Simulation summary

Task: estimate the scalar-relativistic ωB97M-V result for the H–Re pair (neutral atoms, isolated) (energies in the center-of-mass system, collision at zero impact parameter, lowest state found) (remark: not checked against measurements; lacks spin-orbit coupling, which matters here).
Answer: distance of closest approach (at 1 eV) 1.194 Å, distance of closest approach (at 3 eV) 1.114 Å, distance of closest approach (at 10 eV) 0.956 Å, distance of closest approach (at 30 eV) 0.763 Å and distance of closest approach (at 100 eV) 0.546 Å

Task: estimate the LAK + Boltzmann transport with a constant relaxation time result for Pt$_{13}$In$_9$ (C2/m) (structure optimized with r2SCAN, axes chosen so that a > c > b) (remark: the same calculation in r2SCAN missed its lab check on Hall coefficients for a constant mean free path; the mean Hall coefficient's sign depends on the scattering that is assumed).
Answer: ordinary weak-field Hall coefficient at 295 K (negative if electron-like) (averaged over directions) 0.480 ×10⁻¹⁰ m³/C

Task: estimate the DFT (r2SCAN) result for a Ga atom (bonded to 5 O; 3.77 Å from the defect) at an O vacancy holding one H (charge +1; as H on metal; the missing O was bonded to 3 In; nearest metals In at 2.1 Å, In at 2.2 Å, In at 2.4 Å, In at 3.1 Å and In at 3.2 Å) in non-crystalline In–Ga–Zn oxide with [In]:[Ga]:[Zn] = 4:2:3 (remark: not checked against measurements; a learned potential made the glass; without the cell's charged background, about 0.2 eV higher per unit of positive charge; with the core hole its sign may differ).
Answer: initial-state Ga 1s binding-energy shift (relative to its element's mean in the defect-free film) 0.12 eV and initial-state Ga 1s binding-energy shift (relative to the same atom without the defect) 0.04 eV

Task: estimate the rev-vdW-DF2 result for the reaction Al(CH₃CH(CH₂)CH₃)Cl₂* → AlCl₂* + CH₃CH(CH₂)CH₃* on Al/Rh-terminated RhAl(110) (remark: this method puts whole depositions too far uphill).
Answer: reaction energy (each species adsorbed separately) 0.11 eV

Q: What does CCSD(T)//ωB97X-D3(BJ) give for the gas-phase dissociative electron attachment e⁻ + SbH2(tBu) → SbH(tBu) + H⁻ (remark: not checked against measurements)?
A: The thermochemical threshold energy at 0 K is 2.08 eV.

Task: estimate the optB88-vdW//rev-vdW-DF2 result for the reaction cyclo[CCH2CH2CHCHCHCH2CH]* + O* → cyclo[CCCH2CH2CHCHCHCH2]* + OH* on Rh(211) (remark: not checked against measurements).
Answer: reaction energy (each species adsorbed separately) -0.64 eV

Task: estimate the a collision-limit estimate on CCSD(T)//PBE0-D3(BJ) result for the gas-phase reaction Sn(NMe2)3 → Sn(NMe2)2 + NMe2 (remark: not checked against measurements; at the collision or kT/h limit).
Answer: log10 of an upper bound on the high-pressure rate constant in s⁻¹ (400 °C) 13.1

Q: What does r2SCAN + transition-state theory with r2SCAN vibrations give for LuSi (Cmcm) (0.2 at.% Lu-rich) (remark: this method missed its lab check on diffusion in compounds; a lower path may exist)?
A: The Arrhenius activation energy at 300 °C of the net-transport (not tracer) diffusivity of whole formula units (along a) is 4.59 eV, the log10 of the net-transport (not tracer) diffusivity of whole formula units in cm²/s at 100 °C (along a) is -63.3, the log10 of the net-transport (not tracer) diffusivity of whole formula units in cm²/s at 300 °C (along a) is -41.7, the log10 of the net-transport (not tracer) diffusivity of whole formula units in cm²/s at 400 °C (along a) is -35.7, the prefactor of the net-transport (not tracer) diffusivity of whole formula units (along a) is 0.05 cm²/s and the activation volume of the net-transport (not tracer) diffusivity of whole formula units (along a) is 1.43 atomic volumes.

Q: What does DFT (r2SCAN) give for Cl on O's site in amorphous In-Ga oxide (In:Ga = 2:1) (mean over sites, Fermi level at the conduction band minimum, against ½Cl2 and ½O2) (remark: a learned potential made the glass; not checked against measurements; some sites trap no further electrons; some of its traps are shallow in r2SCAN, and may ionise in a larger cell)?
A: The formation energy (charge -1) is 4.09 eV.

Task: estimate the r2SCAN+rVV10 result for MeSH adsorbed on bare Cu2O(111) (coverage 0.81 × 10¹⁴ cm⁻², molecular state).
Answer: shortest bond from adsorbate S to surface Cu 2.16 Å, largest change in S-H bond length on adsorption 0.013 Å, largest change in S-C bond length on adsorption 0.008 Å and largest change in C-H bond length on adsorption 0.001 Å

Q: What does harmonic transition-state theory on optB88-vdW//rev-vdW-DF2 give for the dissociation of adsorbed CH$_3$CCHCCH$_2$ into adsorbed CH$_2$CCHCCH$_2$ and H on the Al/Ni-terminated NiAl(110) surface (remark: the same calculation in rev-vdW-DF2 missed its lab check on barriers)?
A: The log10 of the forward rate constant in s⁻¹ (200 °C) is 5.7, the log10 of the forward rate constant in s⁻¹ (300 °C) is 6.9, the log10 of the forward rate constant in s⁻¹ (400 °C) is 7.8 and the log10 of the backward rate constant in s⁻¹ (300 °C, per site at unit coverages) is 8.1.

Task: estimate the r2SCAN+rVV10 result for the reaction N-H* + Hf(NMe2)4 → N-Hf(NMe2)3* + HNMe2 (Hf(NMe2)4 = tetrakis(dimethylamido)hafnium) at a full inhibitor layer of acetic acid (bound by AcOH + NH2* → C2H3O2* + NH3; 4.3 per nm²) on a-Si$_3$N$_4$ with 4.3 NH$_2$/nm² and 4.3 NH/nm² (cell footprint 1.16 nm²) (remark: one patch of a glass that a learned potential made; the slab has a lower form).
Answer: Bader charge of the reacting H atom at the transition state 0.46 e and Bader charge of the reacting Hf atom at the transition state 2.40 e

Q: What does rev-vdW-DF2//r2SCAN+rVV10 give for the reaction [C8H20NSi]* + HfCp(NMe2)3 → NMe2* + [C8H20NSi]Hf(C5H5)(NMe2)2* (HfCp(NMe2)3 = (cyclopentadienyl)tris(dimethylamido)hafnium) at a full inhibitor layer of butyl(dimethylamino)dimethylsilane (bound by SiMe2(nBu)(NMe2) → SiC8H20N* + ½ H2; 2.0 per nm²), less one molecule per cell, on bare W(110) (1.48 nm² cell) (remark: not checked against measurements)?
A: The transition-state energy (relative to the separated reactants) is 1.53 eV, the activation barrier (from the adsorbed state) is 2.34 eV and the reaction energy (from the separated reactants to the adsorbed products) is -0.26 eV.

Task: estimate the PBE0-D3(BJ)//ωB97X-D3(BJ) result for dissociative electron capture by gaseous MoCl$_2$Br$_2$ to give MoClBr$_2$⁻ and atomic chlorine (remark: not checked against measurements).
Answer: thermochemical threshold energy at 0 K 0.91 eV

Task: estimate the HISS result for a dangling bond on a Ge atom back-bonded to two Ge and one Si, near the interface between SiO$_2$ and unstrained Si$_{0.25}$Ge$_{0.75}$(001) (0.5 Å into the Si0.25Ge0.75 from interface 2, total charge 0, reaction: Ge• + H2O → Ge-OH + H) (remark: one path at one site in one model; the released atom ends up bonded, not free; not checked against measurements).
Answer: energy of the initial state relative to the neutral dangling bond alone and H2O in the gas -0.04 eV, energy of the transition state relative to the neutral dangling bond alone and H2O in the gas 1.65 eV and energy of the final state relative to the neutral dangling bond alone and H2O in the gas 0.64 eV

Task: estimate the DFT-LDA result for indium-doped wurtzite AlN (8.33% of cation sites) ((0001) film, ε$_{xx}$ = ε$_{yy}$ = +1%, single SQS cell (Al$_{44}$In$_4$N$_{48}$)) (remark: the same calculation in r2SCAN+rVV10 missed its lab check).
Answer: electromechanical coupling kt² 9.3 %